Calculated properties

| compound | theory | remark | result |
|---|---|---|---|
| orthorhombic InPO4 (112) covered by face-centered cubic Al (110) | r²SCAN+rVV10 with HSE06 band edges | this method failed a lab check: a barrier's change between two metals on one substrate | electron Schottky barrier 0.394 eV; hole Schottky barrier 4.13 eV |
| VN–GaAs (001) interface | r²SCAN with HSE06 band edges | this method failed a lab check: a barrier's change between two contacts on one III–V crystal; this method failed a lab check: a barrier's change between two nitrides or other such compounds on Si or Ge | electron Schottky barrier 0.845 eV; hole Schottky barrier 0.381 eV |
| hexagonal YSF (0001) covered by 3C-Ag (100), lattice match 4 | r²SCAN+rVV10 with HSE06 band edges | this method failed a lab check: a barrier's change between two metals on one substrate | electron Schottky barrier 0.707 eV; hole Schottky barrier 2.83 eV |
| Cu(111) on La2SiO5(−101) (X1 oxyorthosilicate structure) | r²SCAN+rVV10 with HSE06 band edges | - | electron Schottky barrier 2.88 eV |
| BaSi6–SiGe (110) interface | r²SCAN with HSE06 band edges | - | electron Schottky barrier 0.599 eV; hole Schottky barrier 0.436 eV |
| orthorhombic InGaN2 (010) [wurtzite (10-10)] covered by marcasite-type NiSb2 (110) | r²SCAN+rVV10 with HSE06 band edges | this method failed a lab check: a barrier's change between two metals on one substrate | electron Schottky barrier 0.106 eV; hole Schottky barrier 1.49 eV |
| cubic AlAs (110) covered by cubic ScAl3 (110) | r²SCAN+rVV10 with HSE06 band edges | this method failed a lab check: a barrier's change between two metals on one substrate | electron Schottky barrier 1.00 eV; hole Schottky barrier 0.977 eV |
| Fm-3m Al(100) on I41/a BaWO4(001) | r²SCAN+rVV10 with HSE06 band edges | this method failed a lab check: a barrier's change between two metals on one substrate | electron Schottky barrier 0.794 eV; hole Schottky barrier 5.42 eV |